DFT results

Compound & Symmetry & Case & Functional & Result \\
\hline
K2 Pt1 & Fm$\bar{3}$m & (1 1 1) face, 8.6 Å slab & PBEsol & electron affinity (EA) 1.55 eV \\
Nb1 O4 V1 & P2/c & - & PBEsol & bulk modulus B$_0$ 211 GPa \\